We ran HSE06 on interstitial Ti (Ti_{i}) diffusion in monoclinic hafnia (path: the lowest for long-range travel along one line, charge +2) (remark: a change of spin could lower the barrier; not checked against measurements) and found that its migration energy is 2.84 eV, its pressure derivative of the migration barrier, dE_m/dP is 9.8 Å³, its strain derivative of the migration barrier for biaxial strain in the (001) plane (tensile positive) is -49 meV/% and its strain derivative of the migration barrier for uniaxial stress along [100] (tensile strain positive) is -88 meV/%.
When breakdown of CH2C(C)CC(CH)CH already adsorbed on ruthenium (10-15) into CH2C(C)CCCH* and CH* is calculated with harmonic transition-state theory on r2SCAN+rVV10//rev-vdW-DF2 (remark: the same calculation in rev-vdW-DF2 missed its lab check on barriers), the log10(kf/s⁻¹) at 200 °C is 6.5, the log10(kf/s⁻¹) at 300 °C is 7.7, the log10(kf/s⁻¹) at 400 °C is 8.6 and the log10(k_rev/s⁻¹) at 300 °C, per site at unit coverages is -3.1.
When the reaction H* + H* → H2(g) (recombinative desorption) at the two atoms of one dimer (Si-H and Si-H) on H-covered Si(001)-2×1, calculated in a cell of four dimers (1.18 nm² cell) is calculated with HSE06-D3(BJ)//r2SCAN+rVV10 (remark: r2SCAN+rVV10 missed its lab check on barriers), the activation energy is 2.64 eV and the reverse activation energy from the adsorbed products is 0.53 eV.
We ran rev-vdW-DF2 on Mo(111) with adsorbed SiN(CH3)2 and found that its shortest N-Mo distance (adsorbate N, surface Mo) is 2.28 Å, its shortest Si-Mo distance (adsorbate Si, surface Mo) is 2.54 Å, its intramolecular C–N bond length of the adsorbed species is 1.48 Å and its intramolecular N–Si bond length of the adsorbed species is 1.88 Å.
When an O vacancy near the interface of monoclinic HfO2 with its (001) face on amorphous SiO2 (1.5 Å into the monoclinic HfO2 from interface 1, at a site bonded to 3 Hf) is calculated with HISS (remark: one site in one model; the same calculation in HSE06 missed its lab check), the trap energy above the monoclinic HfO2 valence band, +2/+1 transition is 3.93 eV, the trap energy above the monoclinic HfO2 valence band, +1/0 transition is 4.61 eV and the trap energy above the monoclinic HfO2 valence band, 0/-1 transition is 6.09 eV.
When the gas-phase ion-pair formation e⁻ + NiF(dmap) → Ni(dmap)⁺ + F⁻ + e⁻ (dmap: 1-dimethylamino-2-propoxo) is calculated with PBE0-D3(BJ)//ωB97X-D3(BJ) (remark: not checked against measurements), the thermodynamic energy threshold E_thr at 0 K is 8.32 eV.
When the reaction O-H* + Ru(tmm)(CO)3 → O-Ru(CO)3(tmm·H)* (Ru(tmm)(CO)3 = tricarbonyl(trimethylenemethane)ruthenium) at a full inhibitor layer of butyl(dimethylamino)dimethylsilane (bound by SiMe2(nBu)(NMe2) + H* → SiC6H15* + C2H7N; 0.7 per nm²) on methylated a-SiO2 slab modeling SiOCH, bearing 2.8 Si-CH3 groups and 1.4 OH groups per nm² (1.45 nm² cell, gas at 10 Pa) is calculated with transition-state theory on HSE06-D3(BJ)//r2SCAN+rVV10 (remark: not checked against measurements; a higher saddle may lie on the way; an unconfirmed saddle; one patch of a glass that a learned potential made; the slab may have a lower form; with estimated vibrations), the Arrhenius activation energy Ea with the adsorbed state as initial state, T = 250 °C is 1.68 eV, the common logarithm of the forward reaction rate coefficient (per second, from the adsorbed state) at 250 °C is -3.1, the log kb (base 10, backward reaction, s⁻¹) at 250 °C is 5.0 and the log10(forward TOF / s⁻¹) at 250 °C, without the back reaction is -11.1.
When the etch step (*N)2SiF2 + HCl(g) → (*N)SiClF2 + *NH (HCl breaking the Si-N back bond; once the site has reacted with 1 HF; the site also has a dative bond to *NH2) on β-Si3N4(0001) with 6.0 × 10^14 cm⁻² NH2 and 6.0 × 10^14 cm⁻² NH (1.50 nm² cell) is calculated with r2SCAN+rVV10, the Bader atomic charge of the reacting nitrogen atom in the transition-state structure is -2.26 e, the Bader atomic charge of the reacting silicon atom in the transition-state structure is 3.26 e, the Bader atomic charge of the reacting chlorine atom in the transition-state structure is -0.48 e and the Bader atomic charge of the reacting hydrogen atom in the transition-state structure is 0.38 e.